Calculated properties

We ran PBEsol0 on Y4TeSSe4 (Cm) (remark: doubtful: it includes the strain energy of another functional's geometry) and found that its ΔE_mix vs. C2/m Y2SSe2 and C2/m Y2TeSe2 is -1.835 meV atom⁻¹.